Computed values

PBE+U gives ReCo3Sr4O12 in P4/mmm a volume of 12.3 Å³ per atom.
PET-OMAD-S (machine-learned potential) predicts that Ag3Li3PAs in P3m1 (-0.5% axial strain in the [0001] direction) has a volume of 16.3 Å³ per atom.
LDA predicts that Bi7As3 in Cm (biaxially strained by -3% in the (010) plane) has a volume of 28.7 Å³ per atom.
MACE-MPA-0 (machine-learned potential) gives Os4GeSi3 in R3 (biaxially strained by -3% in the (11-20) plane) a volume of 13.4 Å³ per atom.